DFT results

We ran rev-vdW-DF2 on N(CH₃)₃* on Al/Cu-terminated η2-CuAl(001), Miller indices in the b < c < a setting and found that its ΔZPE of adsorption is 0.07 eV, its net Bader charge of the adsorbate is -0.12 e, its ΔWF on adsorption, 1.23 nm² per adsorbate is -0.91 eV and its maximum harmonic vibrational wavenumber of the adsorbate is 3025 cm^-1.
When the aqueous conversion of [Co(C3H4N2)(OH)(H2O)4]²⁺ (octahedral, singlet, ligand bound by 1 ring N, protonated at ring N) to [Co(C3H3N2)(H2O)5]²⁺ (octahedral, quintet, ligand bound by 1 ring N) (balanced by liquid water; ligand, in any protonation state: imidazole) is calculated with ωB97M-V/SMD//B3LYP-D4 with no outer waters (remark: not checked against measurements), the standard ΔG at 25 °C is -27.8 kJ/mol.
When MgZnO₂(Pmc21):Ce_Mg 6.25%, 1.3×10²¹ cm⁻³ (ordered alloy phase, periodic dopants in the neutral charge state, undoped r2SCAN lattice vectors, spin-orbit effects omitted) is calculated with LAK on r²SCAN geometries (remark: the same calculation in HSE06 missed its lab check), the EF − E_VBM is 3.934 eV, the absorption-edge blueshift is 1.090 eV, the electron optical effective mass is 0.546 m₀ and the Drude plasma frequency is 1.83 eV.
When a Hf atom (bonded to 1 H at 2.01 Å and 5 O at 2.04 to 2.37 Å; bonded to the added H; 2.9 Å into the monoclinic HfO2(001) from the electrode's outer plane) at H on O's site (1.6 Å into the monoclinic HfO2(001) from the electrode's outer plane) in a stack of monoclinic-phase HfO₂(001) capacitor with Ti₃AlC(001) electrodes is calculated with r²SCAN ΔSCF (remark: atoms' shifts narrowly missed their lab check; one small model of the interface; the stack's own moments are left out; a final state screened by an electron from the metal, up to 1 eV under the poorly screened one; the oxide's binding energies are probably too high), the offset of the solid's Fermi-referenced Hf 4f binding energy from the vacuum-referenced Hf 4f ionization energy of gaseous HfF₄ is -9.01 eV.
When the etch step (*GeCl)(*Si)2SiCl + H(g) → (*Si)2SiHCl + *GeCl• (H• breaking the Si-Ge dimer bond, from the Si side) on Si0.5Ge0.5(100)-(2×1), with one Cl on each dimer atom (at a site where one Si atom starts bonded to Cl at 2.05, Si at 2.35, Si at 2.36, Ge at 2.47 Å, 1.22 nm² cell) is calculated with r²SCAN+rVV10 (remark: one random arrangement of the alloy), the ZPVE correction to ΔE_rxn (product relative to separated reactants) is 0.21 eV.
We ran r²SCAN+rVV10//rev-vdW-DF2 on the surface reaction SiH₄(ads) → SiH₃(ads) + H(ads) on Co/Si-terminated CoSi(100) with 13.7 Si adatoms per nm² (in-plane cell area 1.17 nm²) (remark: the same calculation in rev-vdW-DF2 missed its lab check on clean surfaces' barriers; the slab's lower magnetic state isn't used; it binds differently on the clean surface; the clean surface's value is doubtful) and found that its TS energy shift, covered minus clean surface, gas-referenced is 1.53 eV.
When a native oxygen interstitial in A-type La₂O₃ (M_tot = 1 μ_B at q = +1, M_tot = 0 μ_B at q = 0) is calculated with DFT-HSE06 (remark: one charge is never the lowest (negative U); the host itself traps this carrier about as well), the (1+/0) thermodynamic transition level above the valence band edge is 0.52 eV and the donor ionization energy (1+/0) is 4.72 eV.
We ran ωB97M-V//ωB97X-D3(BJ) on the gas-phase dissociative electron attachment e⁻ + RuH(hfac)(CO)2 → RuH(hfac)(CO)⁻ + CO (hfac: hexafluoroacetylacetonato) (remark: not checked against measurements) and found that its thermochemical onset at 0 K is -0.20 eV.
We ran HSE06//r²SCAN+rVV10 on the removal of one surface atom as AlF3(g) on HF-modified α-Al₂O₃(0001) (2.9 molecules/nm² adsorbed on the bare surface) (surface area of 1.37 nm² per cell) (remark: not checked against measurements; an upper bound) and found that its ΔE_removal at the most favorable site found, with any ligands drawn from the surface is 6.23 eV.
We ran optB86b-vdW on r²SCAN geometries on vanadium diffusion by exchange with a vacancy in Ti₂AlN in No. 194 (substitutional on the Al site, paired with V_Al) (remark: not checked against measurements; an upper bound; activation energies built on it missed their lab check) and found that its migration barrier within the (001) plane is 0.88 eV and its highest saddle-point energy for solute jumps, relative to the most stable solute–vacancy pair is 0.78 eV.
When a Cl atom (bonded to 3 Co of the surface; one of 3 alike) of the adsorbed product of the step MoCl3* → MoCl2* + Cl* (earlier: MoCl5 dissociates at its bond to Cl, then the fragment gives Cl to the face) on bare Co(0001) (coverage 1.19 per nm²) is calculated with RPBE ΔSCF on r²SCAN+rVV10 geometries (remark: its lab check passed, but had no case like this; the product may have lower forms), the Cl 2p3/2 binding energy (referenced to the Fermi level, calibrated to one measured line) is 198.61 eV.
When an O atom (bonded to Mo; accepting an H bond from N; one of 2 alike) of intact adsorbed MoO2Cl2 on GaN(10-10), with one NH2 on each top Ga and one H on each top N (coverage 1.01 per nm²) is calculated with r²SCAN ΔSCF on r²SCAN+rVV10 geometries (remark: not checked against measurements), the O 1s BE shift, initial-state part (reference: O bonded to Mo in gas-phase MoO₂Cl₂) is -2.11 eV.